purple plague (Al2Au) (space group Fm-3m), (111) surface, 10.4 Å film | PBEsol | surface energy: 1.2 J/m²
Co2NdGe2 (space group No. 139) | PBEsol (remark: not the ground state) | density of states within about 0.2 eV of the Fermi level: 1.414 states/eV per atom | spin polarisation near the Fermi level: 56.48 % | largest spin moment on one atom: 3.011 μB